Calculated properties

crystal & symmetry & case & functional & remark & result & experimental value \\
\hline
BaThSiO5 & P21/c & - & DFT (r2SCAN) & - & calculated E_g 4.8 eV & - \\
SrTa2O6 & Fm-3m & - & hybrid DFT (HSE06) & - & calculated E_g^dir 3.77 eV; density 7.36 g/cm3; E_hull (compound itself excluded from the hull) 40 meV atom⁻¹ & SrTa2O6 (orthorhombic, Pnma): band gap = 4.4 eV \\
BaLa6O4(PO4)4 & P-1 & - & hybrid DFT (HSE06) & - & average volume per atom 14 Å^3/atom & - \\
LuCuO3 & Pnma & - & r2SCAN+U & - & incompressibility 152 GPa & - \\
HfGeO4 & I41/a & - & G0W0 with the Bethe-Salpeter equation (from r2SCAN) & - & lowest G₀W₀-BSE excitation energy at Q = 0 6.42 eV; calculated electron–hole binding energy counted in the optical gap E_opt 0.60 eV & - \\
Ag3HgRu4O12 & C2/m & - & DFT (r2SCAN) & - & incompressibility 109 GPa & - \\
Ti6TaRu7 (13-41) & R-3 & - & DFT (r2SCAN) & - & E_surf 3.0 J m-2 & - \\
HgPt4Te3 & Cm & - & DFT (r2SCAN) & - & enthalpy of formation -0.2 eV/atom & - \\
TbNi2Sb2 & P4/nmm & (112) surface & learned potential, on a structure that it relaxed and DFT didn't & - & carbon adsorption energy predicted by a machine-learning interatomic potential on a structure optimised by the potential rather than by DFT 2.61 eV; oxygen adsorption energy predicted by a machine-learning interatomic potential on a structure optimised by the potential rather than by DFT -0.75 eV; ΔE_C* − ΔE_O* (ML potential, geometry relaxed by the same potential and not by DFT) 3.36 eV & - \\
K4BaTeBr4 & I4/m & - & DD-RSH-CAM & - & bandgap calculated with the DD-RSH-CAM functional 4.56 eV & - \\
BaPbIn2Ge8N14 & P3 & - & DFT (r2SCAN) & - & ionisation energy of a hydrogen-like donor 1.6 meV; donor Bohr radius 85.5 Å; effective static dielectric constant seen by a point charge 53.7 & - \\
Hf2TiO6 & P21/c & - & hybrid DFT (HSE06) & - & calculated E_g^dir 4.55 eV; calculated band-gap energy (incl. SOC) 4.55 eV & - \\
HgTe4 & P3121 & - & r2SCAN+rVV10 & - & average volume per atom 33 Å^3/atom & - \\
anti-NiAs-type RhB (10-11) & - & - & DFT (r2SCAN) & - & vacuum work function 5.2 eV & - \\
ScSi2 & Cmcm & elements: metals & DFT (r2SCAN) & - & minimum swap energy ΔE_swap over pairs of unlike atoms 2.87 eV & - \\
LuNi5 & P6/mmm & elements: metals & DFT (r2SCAN) & another defect is cheaper & minimum swap energy ΔE_swap over pairs of unlike atoms 4.14 eV & - \\
Sc2GaTe & P63/mmc & - & DFT (r2SCAN) & - & density 5.13 g/cm3; E_hull (compound itself excluded from the hull) 97 meV atom⁻¹; atomisation energy per atom 4.22 eV/atom; DOS(E_F) 0.46 per eV per atom & - \\
VFePt2 & Pmmn & - & DFT (r2SCAN) & - & G 102 GPa; modulus of elasticity in tension 263 GPa & - \\
TlSc3O5 & Cmcm & - & DFT (r2SCAN) & - & total magnetic moment per atom 0.0 μB per atom & - \\
Cs8PdI6 (201) & P4/mmm & - & r2SCAN+rVV10 & - & E_surf 0.2 J m-2 & - \\
AcPbGe & Cmcm & (010) surface & DFT (r2SCAN) & - & E_surf 0.7 J m-2 & - \\
Cu16ZnGa15Se16S15I & P1 & no spin & r2SCANh & - & enthalpy of formation -0.7 eV/atom & - \\
InGa3O6 & P-1 & Zn substituting for Ga (Zn_Ga) & the study of a defect (r2SCAN, against HSE06's band edges, with one trapped carrier's self-interaction removed) & - & defect formation energy at mid-gap under the most favorable growth conditions 1.67 eV & - \\
Cu3Se2 & Imma & - & hybrid DFT (HSE06) & - & calculated E_g 0.0 eV & - \\
HfNiGe (101) & Pnma & - & DFT (r2SCAN) & on (101), nearest to Hf and Ni & adsorption energy ΔE_ads of CH4 dissociated into neighboring fragments, calculated with r2SCAN -0.92 eV & - \\
Sr2La2Mg2TaSbO12 (1-10) & P1 & - & DFT (r2SCAN) & may be polar & E_surf 1.5 J m-2 & - \\
ThSi (010) & Cmcm & - & DFT (r2SCAN) & - & E_surf 1.2 J m-2 & - \\
Pt50SnBi & R-3 & - & DFT (r2SCAN) & - & G 50 GPa; modulus of elasticity in tension 141 GPa & - \\
Li2GeSe3 & Cmc21 & - & hybrid DFT (HSE06) & - & calculated E_g^dir 2.89 eV; calculated band-gap energy (incl. SOC) 2.48 eV & - \\
Mg2HgI6 & P-1 & - & hybrid DFT (HSE06) & - & calculated E_g 3.5 eV & - \\
NaPd2 & P63/mmc & - & DFT (r2SCAN) & - & average volume per atom 18 Å^3/atom & - \\
TiV4MnRu2 (001) & P4/mmm & - & DFT (r2SCAN) & - & vacuum work function 2.9 eV & - \\